Calculated properties

crystal; case; functional; remark; preferred charge state for a Fermi level at the valence band top of amorphous HfO2 [e]; stable charge state at the CBM of amorphous HfO2 [e]
O vacancy with added F near the amorphous HfO2/amorphous SiO2 interface; depth in a-HfO2 = 0.3 Å, relative to interface 1; HSE; "one site in one model; shallow levels aren't counted; its depth differs with its charge"; 1; -1
interstitial H near the a-HfO2/a-Al2O3 interface; amorphous HfO2 layer, 2.3 Å away from interface 2, bonded to 1 oxygen when the charge is +1 and to 2 hafnium when it is -1; TASK; "one site in one model; shallow levels aren't counted; its depth differs with its charge"; 1; -1